Computed values

We ran r²SCAN+D3(BJ) on monoclinic HfZrS2Te2 in Cm and found that its lowest optical-branch frequency at the BZ center (negative for an imaginary mode) is 63.10 cm⁻¹.